crystal	space group	case	method	remark	volume [Å³/atom]
CoInSi	P21/m	-	DFT-PBEsol	-	15.2
ordered Sn0.5Ge0.5	Imm2	-	DFT-PBEsol	-	28.5
DyIrSi3	I4mm	ε_[100] = -2%, uniaxial	PET-OMat-S (machine-learned potential)	-	17.1
TiMn2Ga	Fm-3m	-1.2% biaxial strain in the (001) plane	DFT-r2SCAN	doubtful	14.1